{"formula": "hexagonal Rb2MnF6", "case": "alternating spin-up and spin-down (0001) planes", "xc": "LDA+U", "theoretical bandgap energy [eV]": 3.58}
{"formula": "C18H10Cl2", "sg": "P-1", "xc": "r²SCAN+D3(BJ)", "remark": "doubtful: the cell isn't fully relaxed", "theoretical bandgap energy [eV]": 1.25}
{"formula": "KScS2", "sg": "C2", "case": "with the lattice vectors of KAlS2", "xc": "mBEEF", "theoretical bandgap energy [eV]": 2.52}
{"formula": "CO2 phase III", "xc": "optB88-vdW", "theoretical bandgap energy [eV]": 6.64}
{"formula": "HgWO4", "sg": "Cmcm", "xc": "TASK", "theoretical bandgap energy [eV]": 1.93}
{"formula": "LaAg5Se4", "sg": "C2/m", "case": "with the lattice vectors of LaAg5S4", "xc": "PBEsol", "theoretical bandgap energy [eV]": 0.00}
{"formula": "YCoOsGe2", "sg": "I-4m2", "xc": "OFR2", "theoretical bandgap energy [eV]": 0.00}
{"formula": "LaB6", "sg": "Pm-3m", "case": "with the lattice vectors of CaB6", "xc": "r2SCAN", "theoretical bandgap energy [eV]": 0.00}